First-principles data

| compound | space group | system | experiment | theory | result |
|---|---|---|---|---|---|
| buetschliite (K2Ca(CO3)2) | - | (0001) slab | - | HSE06, with the vacuum from r2SCAN+rVV10 | ionisation energy by HSE06 5.10 eV; electron affinity by HSE06 at the most stable face -1.31 eV |
| YBiO4 (11-1) | P2/c, #13 | - | - | HSE06, with the vacuum from r2SCAN+rVV10 | ionisation energy by HSE06 8.09 eV; electron affinity by HSE06 5.89 eV |
| ZnInIO6 (10-10) | P321, #150 | - | - | HSE06, with the vacuum from r2SCAN+rVV10 | ionisation energy by HSE06 9.41 eV; electron affinity by HSE06 at the most stable face 6.13 eV |
| Cd2Sb2O7 | Imma | (001) surface | - | HSE06, with the vacuum from r2SCAN+rVV10 | ionisation energy by HSE06 7.01 eV; electron affinity by HSE06 at the most stable face 4.41 eV |
| Cd2OCl2 | P-3m1 | (0001) surface | - | HSE06, with the vacuum from r2SCAN+rVV10 | ionisation energy by HSE06 8.50 eV; electron affinity by HSE06 5.98 eV |
| NbS2I2 (001) | P-1, #2 | - | - | HSE06, with the vacuum from r2SCAN+rVV10 | ionisation energy by HSE06 5.97 eV; electron affinity by HSE06 at the most stable face 3.77 eV |
| CuBeSeI | P-4m2 | (001) surface | - | HSE06, with the vacuum from r2SCAN+rVV10 | ionisation energy by HSE06 5.49 eV; electron affinity by HSE06 at the most stable face 2.97 eV |
| Mg2GaSbO6 (11-20) | R3, #146 | against: GaAs | - | HSE06, with the vacuum from r2SCAN+rVV10 | ionisation energy by HSE06 9.07 eV; electron affinity by HSE06 4.55 eV |
| PbZnF6 (01-12) | R-3, #148 | - | - | HSE06, with the vacuum from r2SCAN+rVV10 | ionisation energy by HSE06 11.55 eV; electron affinity by HSE06 7.42 eV |
| MoO3-II | P21/m | (001) surface | MoO3 (Pnma): ionisation energy = 9.5 eV, electron affinity = 6.4 eV | HSE06, with the vacuum from r2SCAN+rVV10 | ionisation energy by HSE06 9.61 eV; electron affinity by HSE06 6.33 eV |
| NaLi2Sb | Fm-3m | (111) surface | - | HSE06, with the vacuum from r2SCAN+rVV10 | ionisation energy by HSE06 2.61 eV; electron affinity by HSE06 1.38 eV |
| Hg4Se3S5O28 (010) | P1, #1 | - | - | HSE06, with the vacuum from r2SCAN+rVV10 | ionisation energy by HSE06 9.65 eV; electron affinity by HSE06 at the most stable face 5.69 eV |
| InTcO4(TeO3) | P-3 | (0001) surface | - | HSE06, with the vacuum from r2SCAN+rVV10 | ionisation energy by HSE06 6.26 eV; electron affinity by HSE06 at the most stable face 2.91 eV |
| LiSbClF5 (101) | P1, #1 | against: InP | - | HSE06, with the vacuum from r2SCAN+rVV10 | ionisation energy by HSE06 10.19 eV; electron affinity by HSE06 4.93 eV |
| niobium oxide dibromide (NbOBr2) | C2, #5 | (100) slab | - | HSE06, with the vacuum from r2SCAN+rVV10 | ionisation energy by HSE06 6.37 eV; electron affinity by HSE06 at the most stable face 4.56 eV |
| PbHfF8 (100) | Amm2, #38 | - | - | HSE06, with the vacuum from r2SCAN+rVV10 | ionisation energy by HSE06 12.86 eV; electron affinity by HSE06 9.20 eV |